Calculated properties

Task: estimate the r²SCAN result for hexagonal PrOs2 [P6_3/mmc, No. 194].
Answer: width of hyperbolic range 0.00 eV and mean interband ε2 from 800 to 2500 nm 54

Task: estimate the r²SCAN result for orthorhombic Pd3Ga [Cmcm, No. 63].
Answer: width of hyperbolic range 0.00 eV and mean interband ε2 from 800 to 2500 nm 33

Task: estimate the r²SCAN result for tetragonal Rh2PdGe2 [P4/mbm, No. 127].
Answer: width of hyperbolic range 0.00 eV and mean interband ε2 from 800 to 2500 nm 32

Q: What does r²SCAN give for tetragonal BaAu2GaSi [P4/nmm, No. 129]?
A: The width of hyperbolic range is 0.00 eV and the mean interband ε2 from 800 to 2500 nm is 27.

Task: estimate the r²SCAN result for monoclinic Mg2Ni2Ge3 [C2/m, No. 12].
Answer: width of hyperbolic range 0.00 eV and mean interband ε2 from 800 to 2500 nm 35

Q: What does r²SCAN give for SrIrZn2 [R3m]?
A: The width of hyperbolic range is 0.00 eV and the mean interband ε2 from 800 to 2500 nm is 28.

Task: estimate the r²SCAN result for tetragonal BaRuGaP [P4/nmm, No. 129].
Answer: width of hyperbolic range 0.28 eV and mean interband ε2 from 800 to 2500 nm 22

Q: What does r²SCAN give for Cu6Ga [R-3]?
A: The width of hyperbolic range is 0.00 eV and the mean interband ε2 from 800 to 2500 nm is 22.

Task: estimate the r²SCAN result for orthorhombic CuZn [Pnma, No. 62].
Answer: width of hyperbolic range 0.00 eV and mean interband ε2 from 800 to 2500 nm 22

Q: What does r²SCAN+rVV10 give for tetragonal BaCa3Pt [I4mm, No. 107]?
A: The width of hyperbolic range is 0.00 eV and the mean interband ε2 from 800 to 2500 nm is 36.

Q: What does r²SCAN give for tetragonal Ba2MgAg3Al4 [P-4m2, No. 115]?
A: The width of hyperbolic range is 0.00 eV and the mean interband ε2 from 800 to 2500 nm is 32.

Task: estimate the r²SCAN result for orthorhombic Pd6Ag2Au [Fmmm, No. 69].
Answer: width of hyperbolic range 0.00 eV and mean interband ε2 from 800 to 2500 nm 39